[MACE-MPA-0 (machine-learned potential)] AgInSb (P4/nmm) (remark: without LO-TO splitting): ω_max(Γ) = 119 cm^-1
[HSE12s] TaGe2 (P6222) (remark: without LO-TO splitting): ω_max(Γ) = 258 cm^-1
[r2SCAN+rVV10] NbMoSeTe3 (P3m1, No. 156), biaxial ε∥ = +1.5%, (0001) plane: computed E_gap = 0.0 eV
[r2SCAN+D3(BJ)] HfMo2O8 (P-3m1), -3.6% biaxial strain in the (0001) plane: cell volume per atom = 16 Å3/atom
[r2SCAN] Nb5Ag (Cmmm, No. 65): cell volume per atom = 18 Å3/atom
[AM05] Ba2AuCu (Fm-3m, No. 225): bulk modulus K = 31 GPa
[PBEsol] CaNbNO2 (P4mm, No. 99) (remark: without LO-TO splitting): ω_max(Γ) = 834 cm^-1
[HSE06] CoO (P42/mmc, No. 131), in the unit cell of CrO: net magnetization = 1.5 Bohr magnetons per atom